First-principles data

RPBE run on RuAl(110)-supported Ti_2 cluster (bare support), minimum-energy configuration found, non-reacted with the surface (remark: the same calculation in r2SCAN+rVV10 missed its lab check) finished: E_b/n relative to isolated adatoms (positive = attractive) = -0.11 eV, dissociation energy for loss of one atom as an isolated adatom = -0.22 eV, E_form per atom (vs. bulk metal) = -0.44 eV, E_b/n relative to isolated gas-phase atoms (positive = bound) = 5.26 eV
DFT-PBEsol run on RuO₂(110)-supported Mn_3 cluster (bare support), minimum-energy configuration found, non-reacted with the surface (remark: the same calculation in r2SCAN+rVV10 missed its lab check; a much lower form may have been missed; rests on an intact structure that is metastable against reacting with the surface; the slab's magnetism may be an artefact; its magnetic state differs between methods) finished: E_b/n relative to isolated adatoms (positive = attractive) = 0.13 eV, dissociation energy for loss of one atom as an isolated adatom = 0.16 eV, E_b/n relative to isolated gas-phase atoms (positive = bound) = 4.09 eV
DFT-PBEsol run on GaN(101̄0)-supported Ru_5 cluster (bare support), minimum-energy configuration found, non-reacted with the surface (remark: the same calculation in r2SCAN+rVV10 missed its lab check; the intact adatom is only metastable; a larger cell may hold a lower, longer shape) finished: E_b/n relative to isolated adatoms (positive = attractive) = 1.85 eV, dissociation energy for loss of one atom as an isolated adatom = 2.65 eV
RPBE run on TaC(100)-supported Pd_6 cluster (bare support), minimum-energy configuration found, non-reacted with the surface (remark: the same calculation in r2SCAN+rVV10 missed its lab check) finished: E_b/n relative to isolated adatoms (positive = attractive) = 0.38 eV, dissociation energy for loss of one atom as an isolated adatom = 0.35 eV, E_b/n relative to isolated gas-phase atoms (positive = bound) = 3.02 eV, binding energy relative to separate adsorbed clusters of 4 and 2 atoms (positive if bound) = 0.48 eV, binding energy relative to separate adsorbed clusters of 3 and 3 atoms (positive if bound) = 0.68 eV
RPBE run on NiAl(110)-supported W_3 cluster (bare support), minimum-energy configuration found, non-reacted with the surface (remark: the same calculation in r2SCAN+rVV10 missed its lab check) finished: E_b/n relative to isolated adatoms (positive = attractive) = 1.54 eV, dissociation energy for loss of one atom as an isolated adatom = 2.82 eV, E_form per atom (vs. bulk metal) = 2.38 eV, E_b/n relative to isolated gas-phase atoms (positive = bound) = 5.27 eV
rev-vdW-DF2 run on a 5-atom Cu cluster on bare Ge(100), with buckled dimers (p(2×2)), lowest form found, unreacted with the surface (remark: the same calculation in r2SCAN+rVV10 missed its lab check; an atom lies within the surface; may include a change of the surface itself; includes the cost of raising sunken adatoms to the surface; rests on an intact structure that is metastable against reacting with the surface) finished: E_b/n relative to isolated adatoms (positive = attractive) = -0.09 eV
RPBE run on Mg ad-cluster of 4 atoms on Rh(111), minimum-energy configuration found, non-reacted with the surface (remark: the same calculation in r2SCAN+rVV10 missed its lab check) finished: E_b/n relative to isolated adatoms (positive = attractive) = -0.01 eV, dissociation energy for loss of one atom as an isolated adatom = -0.07 eV, E_form per atom (vs. bulk metal) = -0.73 eV, E_b/n relative to isolated gas-phase atoms (positive = bound) = 2.07 eV, binding energy relative to separate adsorbed clusters of 2 and 2 atoms (positive if bound) = 0.00 eV
r2SCAN+rVV10 run on 2-atom Cu cluster on bare C54 TiSi₂, (001) face, lowest-energy motif found, surface reactions not excluded (remark: this method missed its lab check; may include a change of the surface itself; it reacts with the surface, and a lower structure may well be missing; the thin slab distorts; the surface is metastable, as it has a lower form) finished: E_b/n relative to isolated adatoms (positive = attractive) = -0.26 eV
r2SCAN+rVV10 run on Pd_5 cluster supported on a MoSe₂ monolayer, minimum-energy configuration found, non-reacted with the surface (remark: this method missed its lab check) finished: E_b/n relative to isolated adatoms (positive = attractive) = 0.32 eV, dissociation energy for loss of one atom as an isolated adatom = 0.57 eV, E_b/n relative to isolated gas-phase atoms (positive = bound) = 2.80 eV, binding energy relative to separate adsorbed clusters of 3 and 2 atoms (positive if bound) = 0.97 eV
r2SCAN+rVV10 run on Nb ad-cluster of 3 atoms on Pt(111), minimum-energy configuration found, non-reacted with the surface (remark: this method missed its lab check; the program warned about an electronic state) finished: E_b/n relative to isolated adatoms (positive = attractive) = -0.49 eV, dissociation energy for loss of one atom as an isolated adatom = -0.52 eV, E_form per atom (vs. bulk metal) = 0.24 eV, E_b/n relative to isolated gas-phase atoms (positive = bound) = 6.52 eV
DFT-PBEsol run on Zn_n (n = 4) on O-precovered Ru(0001) (¼ ML O in hcp hollows, 2×2 periodicity), minimum-energy configuration found, non-reacted with the surface (remark: the same calculation in r2SCAN+rVV10 missed its lab check; a much lower form may have been missed; a larger cell may hold a lower, longer shape; rests on an intact structure that is metastable against reacting with the surface) finished: E_b/n relative to isolated adatoms (positive = attractive) = 0.18 eV, dissociation energy for loss of one atom as an isolated adatom = 0.32 eV, E_form per atom (vs. bulk metal) = -0.03 eV, E_b/n relative to isolated gas-phase atoms (positive = bound) = 1.61 eV, binding energy relative to separate adsorbed clusters of 2 and 2 atoms (positive if bound) = 0.15 eV
DFT-PBEsol run on cluster of 6 Nb atoms on α-cristobalite SiO₂(101) terminated by 2.4 OSi(CH3)3 and 2.4 OH groups per square nanometer, minimum-energy configuration found, non-reacted with the surface (remark: the same calculation in r2SCAN+rVV10 missed its lab check; an atom lies within the surface; may include a change of the surface itself; rests on an intact structure that is metastable against reacting with the surface; a cluster reacted with the surface in this method; the flat form isn't level) finished: E_b/n relative to isolated adatoms (positive = attractive) = 4.06 eV, dissociation energy for loss of one atom as an isolated adatom = 5.11 eV
DFT-PBEsol run on a 3-atom Rh cluster on Si(111), with one CH3 on each top Si atom, lowest form found, unreacted with the surface (remark: the same calculation in r2SCAN+rVV10 missed its lab check; may include a change of the surface itself; an atom lies within the surface; the lowest form lies wholly beneath the top layer; the flat form may be barely stable, or a saddle; the flat form isn't level) finished: E_b/n relative to isolated adatoms (positive = attractive) = 0.61 eV, E_form per atom (vs. bulk metal) = 0.13 eV, E_b/n relative to isolated gas-phase atoms (positive = bound) = 6.55 eV
rev-vdW-DF2 run on supported Ni_2 cluster on 1L PtSe₂ (1T polytype), minimum-energy configuration found, non-reacted with the surface (remark: the same calculation in r2SCAN+rVV10 missed its lab check; rests on an intact structure that is metastable against reacting with the surface; a cluster changed between flat and heaped in this method) finished: E_b/n relative to isolated adatoms (positive = attractive) = 0.06 eV, dissociation energy for loss of one atom as an isolated adatom = 0.12 eV, E_form per atom (vs. bulk metal) = 1.87 eV
rev-vdW-DF2 run on a 5-atom W cluster on bare hexagonal La2O3(0001), lowest form found, unreacted with the surface (remark: the same calculation in r2SCAN+rVV10 missed its lab check) finished: E_b/n relative to isolated adatoms (positive = attractive) = 2.89 eV, dissociation energy for loss of one atom as an isolated adatom = 4.02 eV, E_form per atom (vs. bulk metal) = 2.96 eV, E_b/n relative to isolated gas-phase atoms (positive = bound) = 5.77 eV, binding energy relative to separate adsorbed clusters of 3 and 2 atoms (positive if bound) = 4.57 eV
rev-vdW-DF2 run on Nb_3 on clean monoclinic HfO₂(1̄11), minimum-energy configuration found, non-reacted with the surface (remark: the same calculation in r2SCAN+rVV10 missed its lab check; rests on an intact structure that is metastable against reacting with the surface) finished: E_b/n relative to isolated adatoms (positive = attractive) = 2.16 eV, dissociation energy for loss of one atom as an isolated adatom = 3.36 eV
rev-vdW-DF2 run on GaAs(110)-supported Nb_5 cluster (bare support), minimum-energy configuration found, non-reacted with the surface (remark: the same calculation in r2SCAN+rVV10 missed its lab check; an atom lies within the surface; rests on an intact structure that is metastable against reacting with the surface) finished: E_b/n relative to isolated adatoms (positive = attractive) = 1.10 eV, E_form per atom (vs. bulk metal) = 1.30 eV
rev-vdW-DF2 run on supported Sb_4 cluster on 1L HfS₂ (1T polytype), minimum-energy configuration found, non-reacted with the surface (remark: the same calculation in r2SCAN+rVV10 missed its lab check) finished: E_b/n relative to isolated adatoms (positive = attractive) = 1.77 eV, dissociation energy for loss of one atom as an isolated adatom = 2.50 eV, E_b/n relative to isolated gas-phase atoms (positive = bound) = 2.56 eV, binding energy relative to separate adsorbed clusters of 2 and 2 atoms (positive if bound) = 2.82 eV
r2SCAN+rVV10 run on Mg_3 cluster supported on a MoTe₂ monolayer, minimum-energy configuration found, non-reacted with the surface (remark: this method missed its lab check) finished: E_b/n relative to isolated adatoms (positive = attractive) = 0.37 eV, dissociation energy for loss of one atom as an isolated adatom = 0.73 eV, E_form per atom (vs. bulk metal) = 1.10 eV, E_b/n relative to isolated gas-phase atoms (positive = bound) = 0.72 eV
RPBE run on adsorbed Pd 3-mer on O-modified W(110) (2×1 adlayer, θ = 1/2, threefold-coordinated sites), minimum-energy configuration found, non-reacted with the surface (remark: the same calculation in r2SCAN+rVV10 missed its lab check; rests on an intact structure that is metastable against reacting with the surface) finished: E_b/n relative to isolated adatoms (positive = attractive) = 0.08 eV, dissociation energy for loss of one atom as an isolated adatom = 0.17 eV, E_b/n relative to isolated gas-phase atoms (positive = bound) = 3.15 eV
rev-vdW-DF2 run on Mn_2 cluster supported on a WS₂ monolayer, minimum-energy configuration found, non-reacted with the surface (remark: the same calculation in r2SCAN+rVV10 missed its lab check; rests on an intact structure that is metastable against reacting with the surface; its magnetic state differs between methods) finished: E_b/n relative to isolated adatoms (positive = attractive) = 0.33 eV, dissociation energy for loss of one atom as an isolated adatom = 0.66 eV
RPBE run on TiC(100)-supported Sn_2 cluster (bare support), minimum-energy configuration found, non-reacted with the surface (remark: the same calculation in r2SCAN+rVV10 missed its lab check) finished: E_b/n relative to isolated adatoms (positive = attractive) = 0.59 eV, dissociation energy for loss of one atom as an isolated adatom = 1.19 eV, E_b/n relative to isolated gas-phase atoms (positive = bound) = 2.75 eV
RPBE run on Ru_4 on θ-TaN(0001) terminated by 1 ML NH at the next N sites, minimum-energy configuration found, non-reacted with the surface (remark: the same calculation in r2SCAN+rVV10 missed its lab check; the intact adatom is only metastable; rests on an intact structure that is metastable against reacting with the surface; an idealized termination) finished: E_b/n relative to isolated adatoms (positive = attractive) = 1.23 eV, dissociation energy for loss of one atom as an isolated adatom = 2.09 eV
r2SCAN+rVV10 run on Zn_6 cluster on H-terminated 4H-SiC(0001) (one H per top-layer Si atom), minimum-energy configuration found, non-reacted with the surface (remark: this method missed its lab check; a larger cell may hold a lower, longer shape) finished: E_b/n relative to isolated adatoms (positive = attractive) = 0.38 eV, dissociation energy for loss of one atom as an isolated adatom = 0.51 eV, E_form per atom (vs. bulk metal) = 1.22 eV, E_b/n relative to isolated gas-phase atoms (positive = bound) = 0.47 eV, binding energy relative to separate adsorbed clusters of 4 and 2 atoms (positive if bound) = 0.74 eV, binding energy relative to separate adsorbed clusters of 3 and 3 atoms (positive if bound) = 1.00 eV
RPBE run on a 3-atom Pt cluster on Mo(110), with half a layer of O in threefold hollows (2×1), lowest form found, including any reaction with the surface (remark: the same calculation in r2SCAN+rVV10 missed its lab check; may include a change of the surface itself; it reacts with the surface, and a lower structure may well be missing) finished: E_b/n relative to isolated adatoms (positive = attractive) = 0.29 eV
r2SCAN+rVV10 run on W_5 adsorbed on pristine β-Si₃N₄(0001), minimum-energy configuration found, non-reacted with the surface (remark: this method missed its lab check; the intact adatom is only metastable; the surface is metastable, as it has a lower form; the flat form isn't level) finished: E_b/n relative to isolated adatoms (positive = attractive) = -0.10 eV, dissociation energy for loss of one atom as an isolated adatom = -0.19 eV
RPBE run on ZrN(100)-supported Mg_2 cluster (bare support), minimum-energy configuration found, non-reacted with the surface (remark: the same calculation in r2SCAN+rVV10 missed its lab check) finished: E_b/n relative to isolated adatoms (positive = attractive) = 0.21 eV, dissociation energy for loss of one atom as an isolated adatom = 0.41 eV, E_form per atom (vs. bulk metal) = 0.52 eV, E_b/n relative to isolated gas-phase atoms (positive = bound) = 0.81 eV
rev-vdW-DF2 run on adsorbed Re cluster of size n = 6 on an isolated MoS₂ monolayer with a 1/16 fraction of S vacancies in its top S plane, minimum-energy configuration found, non-reacted with the surface (remark: the same calculation in r2SCAN+rVV10 missed its lab check; each separated part has a vacancy of its own) finished: E_b/n relative to isolated adatoms (positive = attractive) = 1.02 eV
DFT-PBEsol run on InP(110)-supported Sb_3 cluster (bare support), minimum-energy configuration found, non-reacted with the surface (remark: the same calculation in r2SCAN+rVV10 missed its lab check) finished: E_b/n relative to isolated adatoms (positive = attractive) = 0.56 eV, dissociation energy for loss of one atom as an isolated adatom = 0.86 eV, E_b/n relative to isolated gas-phase atoms (positive = bound) = 2.81 eV
HSE06+D3(BJ)//r2SCAN+rVV10 run on MgO(100)-supported Fe_2 cluster (bare support), minimum-energy configuration found, non-reacted with the surface (remark: the same calculation in r2SCAN+rVV10 missed its lab check) finished: E_b/n relative to isolated adatoms (positive = attractive) = -0.09 eV, dissociation energy for loss of one atom as an isolated adatom = -0.19 eV, E_b/n relative to isolated gas-phase atoms (positive = bound) = 1.35 eV
DFT-PBEsol run on Mg_5 on clean rutile TiO₂(110), minimum-energy configuration found, non-reacted with the surface (remark: the same calculation in r2SCAN+rVV10 missed its lab check; a larger cell may hold a lower, longer shape; depends on the slab's thickness) finished: E_b/n relative to isolated adatoms (positive = attractive) = -0.28 eV, dissociation energy for loss of one atom as an isolated adatom = -0.58 eV, E_form per atom (vs. bulk metal) = -0.34 eV, E_b/n relative to isolated gas-phase atoms (positive = bound) = 2.06 eV, binding energy relative to separate adsorbed clusters of 3 and 2 atoms (positive if bound) = -1.01 eV
r2SCAN+rVV10 run on a 6-atom Bi cluster on bare CoSi2(111), ending in a Si-Co-Si trilayer, lowest form found, unreacted with the surface (remark: this method missed its lab check; a larger cell may hold a lower, longer shape) finished: E_b/n relative to isolated adatoms (positive = attractive) = -0.31 eV, dissociation energy for loss of one atom as an isolated adatom = 0.39 eV, E_b/n relative to isolated gas-phase atoms (positive = bound) = 3.49 eV, binding energy relative to separate adsorbed clusters of 4 and 2 atoms (positive if bound) = 0.18 eV, binding energy relative to separate adsorbed clusters of 3 and 3 atoms (positive if bound) = -0.40 eV